MoB (Pnma), (210) surface plane, slab: large | DFT (r2SCAN) | adsorption energy of F by r2SCAN: -0.65 eV